DFT-r2SCAN run on interstitial H in amorphous Sn-Zn-O with an Sn/Zn atomic ratio of 1/2, charge state -1, hydroxyl group, O–Zn bonds 2.04 and 2.20 Å, O–Sn bond 2.14 Å, nearest H···O contact 1.66 Å (remark: a learned potential made the glass; this method's wavenumbers just missed their lab check) finished: harmonic O-H stretch wavenumber = 3154 cm-1, O-H bond length = 0.996 Å, Bader charge of H = 0.63 e
DFT-r2SCAN run on amorphous oxide of In and Zn in the atomic ratio 1:2, O atom (bonded to 2 In and 2 Zn; 4.00 Å from the defect) at interstitial H (charge -1; as a hydroxyl; nearest metals Zn at 2.5 Å, Zn at 2.6 Å, Zn at 2.7 Å, Zn at 2.8 Å and Zn at 2.9 Å) (remark: not checked against measurements; a learned potential made the glass; it may ionize in a larger cell; metals trap two of the electrons, and in HSE06 such forms are almost never as stable as charge +1; includes a lasting rearrangement of the glass; without the cell's charged background, about 0.2 eV higher per unit of positive charge; with the core hole its sign may differ) finished: initial-state O 1s binding-energy shift (relative to its element's mean in the defect-free film) = 0.05 eV, initial-state O 1s binding-energy shift (relative to the same atom without the defect) = 0.14 eV
RPBE//r²SCAN+rVV10 run on (101̄4) surface of MgCl₂, ligand transfer Cl* + Si(CH3)3(NMe2) → NMe2* + SiCl(CH3)3, which hands NMe2 to a top Mg atom (originally bonded to 5 Cl), surface unit cell of 1.56 nm² (remark: not checked against measurements; includes a rearrangement after desorption) finished: desorption energy of the gaseous product = -1.49 eV
r²SCAN+rVV10 run on vacancy-compensated Zn-doped Pca2₁ ZrO₂, Zn on 3.12% of cation sites and vacancies on 1.56% of O sites, in-plane lattice fixed to the polar phase's (001) plane at -2% biaxial strain, most stable orientation of this phase, one Zr₃₁ZnO₆₃ special quasirandom structure finished: volume per cation site = 33.79 Å³, mean in-plane stress (positive if tensile) = -1.3 GPa
r²SCAN+rVV10 run on slab model of the orthorhombic Pca21 ZrO₂ (001) surface (free-standing, 6 cation layers), c-axis polarization, 1×2 cell (53 Å²) containing 1 O vacancy and 2 Y in place of Zr, the dopants in the outermost cation plane on the P+ side, with 2 OH⁻ adsorbed on P+ and 2 H⁺ on P− (remark: not checked against measurements; includes a lasting rearrangement of the host) finished: mean effective coordination number of Y = 5.75, mean bond length of Y = 2.289 Å, mean Bader charge of Y = 2.25 e, shortest distance from Y to Y = 3.70 Å, shortest distance from Y to O vacancy = 2.48 Å, mean change in the bond vectors far from the dopants = 0.02 Å
HSE06 at r²SCAN's lattice run on bixbyite indium sesquioxide, oxygen-oxygen pair (Oᵢ–Oᵢ), C1-symmetric defect with net charge -2 finished: bond length O-O (the shortest at the defect, 80-site cell, one k-point) = 1.459 Å, mean distance from O to 4 In neighbours (for the defect's O nearest to In, 80-site cell, one k-point) = 2.139 Å
harmonic transition-state theory on rev-vdW-DF2 run on the reaction CH3CH(CH3)OH* → CH3CH(CH3)O* + H* on Rh(111) precovered with 1.9 (MeCp) per nm², 1.57 nm² cell (remark: this method missed its lab check on clean surfaces' barriers; may be too fast, as any rise to the separated fragments isn't counted) finished: log10 of the forward rate constant in s⁻¹ (200 °C) = 8.0, log10 of the forward rate constant in s⁻¹ (300 °C) = 8.8, log10 of the forward rate constant in s⁻¹ (400 °C) = 9.3
r²SCAN on HSE06 geometries run on aluminium nitride (AlN), carbon-boron pair (C_N–B_Al), charge +2, spin 1/2, about Cs symmetry, nucleus: N with 1 C at 1.53 Å and 3 Al at 1.88 to 2.02 Å, 1.53 Å from the atom with the most spin (remark: in a test radical the isotropic part was over 25% off the all-electron value) finished: isotropic ¹⁴N hyperfine coupling a = 4.72 MHz, axial ¹⁴N hyperfine coupling b (A∥ = a + 2b) = 4.09 MHz
r²SCAN+rVV10 run on 2×1-reconstructed Si(001) with all other surface sites terminated by H, reaction Ga(CH3)2* + H* → GaCH3* + CH4(g) (elimination from an adsorbed fragment; the group's CH3 leaves with the other site's H, and its Ga atom bonds to that site) at neighbouring atoms of two dimers in one row (Si-Ga(CH3)2 and Si-H), 2.36 nm² surface cell (remark: not checked against measurements) finished: reaction energy (to the separated products) = 0.39 eV, reaction energy (to the adsorbed products, before desorption) = 0.25 eV, desorption energy of the gaseous product = 0.14 eV
r²SCAN+rVV10 run on CoSi₂(111) (Si/Co/Si trilayer termination) + 3.6 N/nm² (adsorbed on the bare surface), surface unit cell of 1.10 nm² (remark: a rebuilt layer, which a real surface needn't reach; this coverage is unstable against its neighbours, or a lower structure was missed) finished: mean Bader charge (added N bonded to 3 Si) = -2.34 e, mean N-Si bond length (added N bonded to 3 Si) = 1.778 Å
DFT-PBEsol run on antipolar orthorhombic (Pbca) HfO2 with Y on 6.25% of the cation sites and compensating vacancies on 1.56% of the O sites, clamped to the polar phase's (001) plane at +3% biaxial strain, in its own lowest orientation, one quasi-random Hf30Y2O63 cell (remark: not checked against measurements) finished: shortest edge of the pseudocubic cell = 4.904 Å, middle edge of the pseudocubic cell = 5.184 Å, longest edge of the pseudocubic cell = 5.398 Å
TASK on r²SCAN geometries run on α-Ga2O3 (R-3c) with Hf on 3.12% of the Ga sites (1.3×10²¹ cm⁻³), periodic array of neutral dopants, at the undoped r2SCAN lattice, no spin-orbit coupling (remark: not checked against measurements) finished: band velocity relative to the undoped band's (corrected for the array's band folding, at the Fermi surface) = 0.98, spectral weight kept by the unfolded band (at the Fermi surface) = 97 %, share of the band on Hf (at the Fermi surface) = 1.1 %, share of the band on the replaced atom before doping (at the Fermi surface) = 1.7 %
DFT-r2SCAN run on 4H-SiC (space group P63mc), vanadium (V, which isn't a vacancy) on Si's site next to a vacancy of Si, on the hexagonal site of Si and the quasi-cubic site of Si, net spin 0 μB at charge +1 and 1 μB at charge 0, in a metastable form at charge +1 (remark: the same atoms are lower as another defect; the spin is unsure; may be a broken-symmetry spin state; one charge would lose its carrier to a band; such values missed their lab check) finished: emission width at 0 K (electron capture at charge +1) = 0.35 eV
RPBE//rev-vdW-DF2 run on C₂H₅ adsorbed on the Al-terminated Al₃Ti(110) surface pre-covered by 10.7 C nm⁻², 1.4 nm² surface supercell (remark: the same calculation in rev-vdW-DF2 missed its lab check on clean surfaces; the surface itself rearranges; the layer rearranges into a lower form than its reference; the layer has a lower arrangement that the search missed; may include a further rebuilding of the surface) finished: formation energy (against CH4(g) and H2(g)) = 0.62 eV, change in adsorption energy from the clean surface (positive if weaker) = -1.06 eV
ωB97M-V/SMD//B3LYP-D4 run on scission of the B–O bond in the borosilicate glass model cluster BF₂-OSi(OH)₃ by aqueous H₂F₃⁻, associative pathway, 3 additional explicit waters, etchant concentration 1 mol/L (remark: this method missed its lab check) finished: electronic energy of the reactant complex relative to the separated reactants = -69.3 kJ/mol, electronic energy of the first intermediate relative to the separated reactants (adduct) = -109.0 kJ/mol, electronic energy of the second transition state relative to the separated reactants (H transfer) = -92.4 kJ/mol, electronic energy of the second intermediate relative to the separated reactants (adduct) = -95.0 kJ/mol, electronic energy of the third transition state relative to the separated reactants (B-F forms and B-O breaks) = -46.9 kJ/mol, electronic energy of the product complex relative to the separated reactants = -152.5 kJ/mol
DD-PBE0 on HSE06 geometries run on rutile germanium oxide (space group #136), substitutional yttrium impurity at the germanium site (Y_Ge), charge +1, spin 1, about C2v symmetry, nucleus: O with 2 Ge at 1.94 to 1.98 Å and 1 Y at 2.32 Å, with the most spin, mean of 2 alike finished: isotropic ¹⁷O hyperfine coupling a = -26.5 MHz, axial ¹⁷O hyperfine coupling b (A∥ = a + 2b) = -62.7 MHz, quadrupole coupling eQVzz/h of ¹⁷O = -12.4 MHz, net spin on the atom (in its Voronoi cell) = 0.825 electrons
r²SCAN-D4/SMD//B3LYP-D4 run on the aqueous cleavage of the W-N bond of WO2(OH)-NHWO2OH (a cluster model of the oxidised surface of a nitride of W) by H3PO4, 3 further explicit waters, etchant at 1 mol/L, a path on which the metal first binds the new group (remark: this method missed its lab check; the change with temperature is unreliable; the vibrations don't confirm a saddle; the metal has fewer neighbors than in many solids, so may react far more easily than its film; the metal may hold too few waters; ωB97M-V's barriers on metals are below measured ones; forms with a further bridge, which can be much lower, were left out) finished: log10 of the Eyring rate per bond in s⁻¹ (80 °C, 1 mol/L of etchant) = 8.9, log10 of the Eyring rate per bond in s⁻¹ (160 °C, 1 mol/L of etchant) = 9.8
optB86b-vdW run on top-layer HfSSe (S-Hf-Se from the bottom) over bottom-layer GaSe, AbbA CbA stacking, bottom-up stacking notation, uppercase anions, strained into a commensurate 1×1 cell (remark: not checked against measurements) finished: computed band gap = 0.80 eV
B2GP-PLYP-D3(BJ)//ωB97X-D3(BJ) run on gas-phase ion-pair formation e⁻ + Rh(NMe2)2 → Rh(NMe2)⁻ + NMe2⁺ (rearranged) + e⁻ (remark: not checked against measurements) finished: thermochemical threshold energy at 0 K = 8.04 eV
r²SCAN+rVV10 run on α-cristobalite SiO2(101) with 4.9 single silanols per nm², band of the rock of CH2 bonded to C and Si (mixed with the antisymmetric Si-O stretch of O bonded to C and Si; one mode per cell) at the reacting site after the step O-H* + Si(nPr)(OMe)3 → O-Si(nPr)(OMe)2* + MeOH, 1.6 nm² cell (remark: such values missed their lab check in r2SCAN+rVV10; the product may have lower forms; less sure, as it couples to atoms that were held) finished: harmonic wavenumber = 711 cm-1
optB86b-vdW on r²SCAN geometries run on dipalladium silicide (Pd₂Si) (space group #189), substitutional lithium impurity at the palladium site (Li_Pd), most favorable crystallographically distinct site, rich conditions limited only by the pure elements or spontaneous vacancies, no other intermetallics or compounds included (remark: not checked against measurements) finished: solution energy (Pd-rich, Li from bulk Li) = -0.01 eV, solution energy (Si-rich, Li from bulk Li) = -1.02 eV
HSE06 at r²SCAN's lattice run on gallium mononitride (GaN), calcium-boron pair (Ca_Ga–B_Ga), charge -1, Cs symmetry, local vibrational mode: the 2nd highest of 8 found about its light atoms (remark: the structure may be metastable in r2SCAN) finished: harmonic wavenumber = 915 cm-1
r²SCAN with half a core hole run on amorphous In-Ga-Zn oxide (In:Ga:Zn = 4:1:1), O atom (neighbours Ga at 1.92 Å (which has 4 O), In at 2.13 Å (6 O), In at 2.30 Å (6 O), In at 2.34 Å (6 O)), defect-free, quenched sample 6, 1 eV broadening, energy scale calibrated to ZnO's measured peak (remark: not checked against measurements; a learned potential made the glass) finished: peak cross-section of the O K-edge absorption (1st of 2 peaks) = 1.30 Mb, peak cross-section of the O K-edge absorption (2nd of 2 peaks) = 1.09 Mb
DFT-HSE06 run on zirconium(IV) silicate (ZrSiO₄) (space group #141), substitutional platinum impurity at the zirconium site (Pt_Zr) (remark: this charge state isn't settled) finished: distance from the Pt atom to its nearest neighbour, O (charge -1) = 2.02 Å, displacement of the Pt atom from the lattice site (charge -1) = 0.42 Å, distance from the Pt atom to its nearest neighbour, O (charge -2) = 2.10 Å, displacement of the Pt atom from the lattice site (charge -2) = 0.00 Å, distance from the Pt atom to its nearest neighbour, O (charge -3) = 2.22 Å, displacement of the Pt atom from the lattice site (charge -3) = 0.06 Å
r²SCAN+rVV10 run on BaZrO₃ perovskite with 1 Ba on Zr sites and 1 oxygen vacancy per 8 f.u., lowest-energy configuration found, zero stress, space group P1 (remark: not checked against measurements) finished: share of O in the valence band edge = 0.87, share of Ba in the valence band edge = 0.08, share of Zr in the valence band edge = 0.05, share of Zr in the conduction band edge = 0.90, share of Ba in the conduction band edge = 0.06
collision-limit rate theory on ωB97M-V//ωB97X-D3(BJ) run on the gas-phase ligand exchange Sc(N(CH3)2)3 + Al(CH3)3 → Sc(N(CH3)2)2(CH3) + Al(N(CH3)2)(CH3)2 (remark: not checked against measurements; no saddle was found, and the real rate may be far lower; the pair may be trapped as a complex) finished: log10 of an upper bound on the reaction probability per collision (100 °C, high-pressure limit) = -1.5, log10 of an upper bound on the reaction probability per collision (200 °C, high-pressure limit) = -1.1, log10 of an upper bound on the reaction probability per collision (300 °C, high-pressure limit) = -0.8, log10 of an upper bound on the reaction probability per collision (400 °C, high-pressure limit) = -0.6
r²SCAN on r²SCAN+rVV10 geometries run on BPSG (Si₂₈B₆P₄O₇₅ model, Si:B:P = 14:3:2), reaction P=O + HCl → P(Cl)-OH of one molecule with one P=O bond, minimum encountered when sampling such bonds (remark: the same calculation in r2SCAN+rVV10 missed its lab check on reaction energies; the glass is a bond-switching model) finished: reaction energy (from the free gas and the empty glass, negative if favourable) = 0.54 eV
LC-ωPBE-D3(BJ)/SMD//B3LYP-D4 run on hydrolysis of the Zr–O bond in the ZrO₂ cluster model Zr(OH)₃-OZr(OH)₃ by H2O in aqueous solution, hydrolysis in pure water, 2 additional explicit water molecules (remark: this method missed its lab check; includes the metal's uptake of water; the metal may hold too few waters; forms with a further bridge, which can be much lower, were left out) finished: Gibbs energy of the reactant complex relative to the separated reactants (25 °C) = -60.4 kJ/mol, Gibbs energy of the product complex relative to the separated reactants (25 °C) = -11.9 kJ/mol
PBEsol ΔSCF on r²SCAN geometries run on α-aluminium oxide, yttrium-hafnium pair (Y_Al–Hf_Al), charge -1, atom: Y with 6 O at 2.08 to 2.36 Å, part of the defect (remark: such values missed their lab check, which had only other elements) finished: core-level Y 3d binding-energy shift (relative to Y on Al's site at charge 0) = -1.72 eV
DFT-HSE06 run on wurtzite ZnO (space group P63mc), Ag on Zn's site next to a vacancy of Zn, net spin 2 μB at charge +1 and 1 μB at charge 0 (remark: the spin is unsure; from an extrapolated curve; such values missed their lab check) finished: relaxation energy (charge +1, from the geometry of charge 0) = 0.59 eV, Huang Rhys factor (charge +1, from the geometry of charge 0) = 22
RPBE on r²SCAN geometries run on ditantalum carbide (Ta₂C) (space group #164), substitutional indium impurity at the carbon site (In_C) (remark: not checked against measurements) finished: solution energy (against bulk In and diamond) = 9.69 eV
rev-vdW-DF2 run on the reaction Ni(CH2CHCH2)2* → Ni(CH2CHCH2)* + CH2CHCH2* on Ni-terminated δ-Ni2Si(100) (axes b < a < c) precovered with 2.9 CH2CHCH2 per nm², 1.05 nm² cell (remark: this method missed its lab check on clean surfaces' barriers; the saddle has no imaginary mode on a rigid slab) finished: activation barrier from the adsorbed reactant = 0.82 eV, energy of the transition state relative to the gas-phase reactant = -0.03 eV, energy of the transition state less that on the clean surface, both relative to the gas = 2.68 eV